[harmonic transition-state theory on rev-vdW-DF2] Rh(cyclo-CH2CH2CHCHCH2CHCHCH)* → Rh* + cyclo-CH2CH2CHCHCH2CHCHCH* on Rh(111) (remark: this method missed its lab check on barriers; a much lower path may exist; DFT didn't follow the whole path): log₁₀ of the forward rate constant k_f (s⁻¹) at 200 °C = 1.4, log₁₀ of the forward rate constant k_f (s⁻¹) at 300 °C = 3.3, log₁₀ of the forward rate constant k_f (s⁻¹) at 400 °C = 4.5, log10 of the reverse reaction rate per site in s⁻¹ at unit coverages and 300 °C = 5.0
[harmonic transition-state theory on RPBE//rev-vdW-DF2] surface reaction SiH3SiH2_ads → SiH3_ads + SiH2_ads over Mo(110) (remark: the saddle is mainly another motion than the bond's breaking; further bonds break past the saddle): log₁₀ of the forward rate constant k_f (s⁻¹) at 200 °C = 7.5, log₁₀ of the forward rate constant k_f (s⁻¹) at 300 °C = 8.3, log₁₀ of the forward rate constant k_f (s⁻¹) at 400 °C = 8.9, log10 of the reverse reaction rate per site in s⁻¹ at unit coverages and 300 °C = -4.3
[harmonic transition-state theory on RPBE//rev-vdW-DF2] the reaction Ru(dmpd)2* → Ru(CH3C(CH2)CHC(CH2)CH2)(dmpd)* + H* on Ru(10-15), dmpd: 2,4-dimethylpentadienyl: log₁₀ of the forward rate constant k_f (s⁻¹) at 200 °C = 7.1, log₁₀ of the forward rate constant k_f (s⁻¹) at 300 °C = 8.1, log₁₀ of the forward rate constant k_f (s⁻¹) at 400 °C = 8.8, log10 of the reverse reaction rate per site in s⁻¹ at unit coverages and 300 °C = -6.4, log₁₀ of the surface reaction probability per collision from the gas phase at 300 °C = 0.0
[harmonic transition-state theory on RPBE//rev-vdW-DF2] the reaction IrF2* + H* → IrF* + HF* on Ir(211): log10 k_fwd (s⁻¹ per site, unit coverages) at 200 °C = 6.8, log10 k_fwd (s⁻¹ per site, unit coverages) at 300 °C = 7.9, log10 k_fwd (s⁻¹ per site, unit coverages) at 400 °C = 8.7, log10 of the reverse reaction rate per site in s⁻¹ at unit coverages and 300 °C = 5.4